First-principles data

r2SCAN meta-GGA predicts that Rh₂NbYSb₂ (Pmn2₁) has a distance to the next valence band of 0.10 eV.

r2SCAN+rVV10 predicts that TlCs₂IF₂ (P4/mmm) has a distance to the next valence band of 2.18 eV.

r2SCAN+rVV10 gives C16H12Cl2OS (P21) a distance to the next valence band of 0.11 eV.

r2SCAN+rVV10 predicts that Cs2ZnSnCl6 (Fm-3m) has a distance to the next valence band of 1.65 eV.

r2SCAN+rVV10 predicts that Sn₂Rb₂SbAs (P3m1) has a distance to the next valence band of 0.17 eV.

r2SCAN+rVV10 predicts that Bi2Te2BrCl (P3m1) has a distance to the next valence band of 0.44 eV.

r2SCAN meta-GGA predicts that FrSbP₂O₈ (P-3) has a distance to the next valence band of 0.00 eV.

r2SCAN+rVV10 predicts that KBiSe2 (R-3m) has a distance to the next valence band of 0.37 eV.

r2SCAN meta-GGA predicts that SrLiC₃O₃N₃ (C2/c) has a distance to the next valence band of 0.00 eV.

r2SCAN+rVV10 gives Ca2AsP (P3m1) a distance to the next valence band of 0.00 eV.

r2SCAN+rVV10 gives Cs₆Po₂O (P-3m1) a distance to the next valence band of 0.00 eV.

r2SCAN meta-GGA gives Sn₂Pt₂NbY (Pmn2₁) a distance to the next valence band of 0.10 eV.

r2SCAN meta-GGA predicts that UAc₆O₁₂ (R-3) has a distance to the next valence band of 0.00 eV.

r2SCAN meta-GGA predicts that β-vanadyl phosphate has a distance to the next valence band of 0.00 eV.

r2SCAN meta-GGA gives K2ZrO3 (Pnma) a distance to the next valence band of 0.00 eV.

r2SCAN meta-GGA gives YRaKB₆O₁₂ (R3) a distance to the next valence band of 0.12 eV.

r2SCAN meta-GGA gives V₂BaSiO₈ (C2/m) a distance to the next valence band of 0.29 eV.

r2SCAN meta-GGA gives TiAs2O7 (C2/c) a distance to the next valence band of 0.00 eV.

r2SCAN meta-GGA predicts that Y₃BO₃S₃ (P-1) has a distance to the next valence band of 0.20 eV.

r2SCAN+rVV10 predicts that Sr3BiP (Pnma) has a distance to the next valence band of 0.00 eV.

r2SCAN meta-GGA gives Ga₃Sr₃Ge₂SbO₁₄ (P321) a distance to the next valence band of 0.00 eV.

r2SCAN meta-GGA gives Na(H3PO4)(H2PO4) (P21/c) a distance to the next valence band of 0.00 eV.

r2SCAN meta-GGA predicts that ScAlCO (P63mc) has a distance to the next valence band of 0.00 eV.

r2SCAN+rVV10 gives BaNaAsS₃ (P2₁/c) a distance to the next valence band of 0.00 eV.